First-principles data

Compound	Space group	Theory	Mixing energy relative to Ag2ZnSnS4 and Na2ZnSnS4 in the I-42m structure [meV per atom]
NaAgZnSnS4	I-4	r2SCAN+D3(BJ)+SOC	0.280